Simulation summary

1. ZrTi3Ag4 (space group P4mm): hybrid DFT (HSE06) (remark: doubtful: it includes the strain energy of another functional's geometry) formation enthalpy -0.02 eV per atom
2. ZnCaP (space group C2/m): PBEsol+D3(BJ) V/N 19.7 Å³/atom
3. HgPdTl2F6 (space group C2/m): PBEsol0 calculated energy band gap 3.68 eV
4. Zn3Be2S2Se3 (space group R3m): DFT-PBEsol formation enthalpy -0.75 eV per atom
5. AlSc2N3 (space group C2/m), shear strain of +2.25% between the [010] and [100] directions: DFT-PBEsol (remark: without LO-TO splitting) highest optical phonon frequency at Γ 738 cm⁻¹
6. ScY3C2Se2 (space group P3m1): hybrid DFT (HSE06) (remark: doubtful: it includes the strain energy of another functional's geometry) formation enthalpy -1.36 eV per atom
7. Pt2V2S6TeSe (space group Cm): rVV10 formation enthalpy -0.60 eV per atom
8. Al5GaN4P2 (space group P3m1): PET-MAD-S 1.6 (machine-learned potential) lowest zone-center optical phonon frequency (negative if imaginary) 71.67 cm⁻¹
9. Ga3CuIn2O6 (space group C2/m), +3% biaxial strain parallel to (001): PBEsol+DMFT max. long-lived d moment (PM state) 0.014 μ_B, maximum instantaneous local moment of a d shell 0.309 μ_B, quasiparticle mass renormalisation 1.001
10. AuKRbP (space group P21/m): hybrid DFT (HSE06) V/N 30.2 Å³/atom
11. AgZnTa (space group P4/nmm), same cell size and shape as TaAuAg: DFT-PBEsol mean nearest-neighbour distance 2.826 Å, average distance from the Zn site to its 12 nearest neighbors 2.847 Å
12. GaCoMnW (space group I4/mmm): hybrid DFT (HSE06) calculated energy band gap 0.00 eV
13. Sn4AgAu (space group P2/m): hybrid DFT (HSE06) calculated energy band gap 0.00 eV
14. BaAuCdGe2 (space group I-4m2): HSE03 calculated energy band gap 0.00 eV
15. LaPdSi (space group I41md): OFR2 formation enthalpy -0.97 eV per atom
16. CsSrH2F (space group P4/mmm), +3% biaxial strain in the (001) plane: DFT (r2SCAN) V/N 23.6 Å³/atom
17. Mg3Cd3S2Se4 (space group P3m1): hybrid DFT (HSE06) calculated direct band gap 2.247 eV, harmonic mean of the directional hole effective masses 0.514 m_0
18. CdS (cadmium sulfide) (space group P3221), same cell size and shape as HgS: mTASK calculated direct band gap 2.110 eV; vs experiment: unstrained CdS (P63mc): band gap = 2.4 eV (295 K)
19. NaO4Cl (space group I-42m): hybrid DFT (HSE06) calculated energy band gap 7.79 eV
20. Au3Si (space group I4/mcm): MS-PBEl (remark: doubtful: it includes the strain energy of another functional's geometry) formation enthalpy 0.11 eV per atom
21. In3Sc5N8 (space group Pmmm): DFT (r2SCAN) formation enthalpy -1.30 eV per atom
22. Ba2Pd2SiGe5 (space group Amm2), +3.6% shear strain between [010] and [100]: DFT (LDA) (remark: doubtful) E(ε) − E(0) 2.753 meV/atom
23. CaBeZn2O4 (space group I-42m): DFT-PBEsol average electron effective mass 0.30 m_0
24. ZnCd3S4 (space group P-43m): AM05 V/N 23.7 Å³/atom